[r2SCAN+rVV10] (101) surface of α-cristobalite SiO2 with 4.9 Q³ silanols/nm², band of the Hf-O stretch of O bonded to Ge and Hf (mixed with the skeletal bend at Ge bonded to four O; one mode per cell) at the reacting site after the step Ge-O-H* + Hf(NMe2)4 → Ge-O-Hf(NMe2)3* + HNMe2 (earlier: GeCl4 binds at O-H and loses Cl as HCl, then H2O replaces the grafted group's Cl with OH, releasing HCl (three times)), 1.6 nm² cell (remark: the product may have lower forms; less sure, as it couples to atoms that were held): share of the assigned vibration in the band = 49 %
[r2SCAN+rVV10] amorphous InGaZnO4 slab bearing 6.9 OH per square nanometer of surface, band of the bend of OH bonded to Ga (mixed with the bend of OH bonded to two Zn; one mode per cell) at the reacting site before the step O-H* + O-SiH3* → (O)2SiH2* + H2 (earlier: SiH3(NiPr2) binds at O-H and loses NiPr2 as HNiPr2), 1.2 nm² cell (remark: one small patch, and a learned potential made the glass): share of the assigned vibration in the band = 64 %
[r2SCAN+rVV10] bare (111)-oriented Ir, band of the rock of CH3 bonded to N (mixed with the antisymmetric deformation of CH3 bonded to N; the highest in wavenumber of 4 such; 3 modes per cell) at the reacting site after the step Hf(NMe2)4 → Hf(NMe2)3* + NMe2*, 1.0 nm² cell (remark: the product may have lower forms): share of the assigned vibration in the band = 70 %
[r2SCAN+rVV10] β-Si3N4(10-10) with 4.5 NH2 and 4.5 NH per nm², band of the rock of CH3 bonded to N (the highest in wavenumber of 3 such; 3 modes per cell) at the reacting site after the step N-H* + Hf(NMe2)4 → N-Hf(NMe2)3* + HNMe2, 1.3 nm² cell (remark: the product may have lower forms): share of the assigned vibration in the band = 69 %
[r2SCAN+rVV10] hydroxylated monoclinic HfO2(-111), with 2.3 terminal OH and 2.3 bridging OH per nm², band of the Hf-O stretch of O bonded to Hf and Si (mixed with the skeletal bend at Si bonded to two C, N and O; one mode per cell) at the reacting site after the step O-H* + SiMe2(NMe2)2 → O-SiMe2(NMe2)* + HNMe2, 1.3 nm² cell (remark: the product may have lower forms; less sure, as it couples to atoms that were held): share of the assigned vibration in the band = 50 %
[r2SCAN+rVV10] GaAs(110) fully covered with Ga–OH and As–H groups (one adsorbate per top-layer Ga or As), band of the skeletal bend at Mo bonded to Cl and three O (mixed with the skeletal bend at Ga bonded to three As and O; one mode per cell) at the reacting site after the step O-H* + MoO2Cl2 → O-MoO2Cl* + HCl, 1.4 nm² cell (remark: the product may have lower forms): share of the assigned vibration in the band = 57 %
[r2SCAN+rVV10] H-passivated diamond(111) with a single H on each top-layer C, band of the torsion of CH3 bonded to N (mixed with the skeletal bend at Hf bonded to C and three N; Hf-N stretch of N bonded to two C and Hf; the lower in wavenumber of 2 such; one mode per cell) at the reacting site after the step C-H* + Hf(NMe2)4 → C-Hf(NMe2)3* + HNMe2, 0.9 nm² cell (remark: the product may have lower forms; less sure, as it couples to atoms that were held): share of the assigned vibration in the band = 40 %
[r2SCAN+rVV10] Si(111) covered with hydrogen except at the reacting site, band of the rock of SiH3 bonded to Si (2 modes per cell) at the reacting site after the step Si2H6(g) → Si2H5* + H* (at two neighbouring top atoms (bare Si and bare Si)), 1.2 nm² cell (remark: the product may have lower forms): share of the assigned vibration in the band = 57 %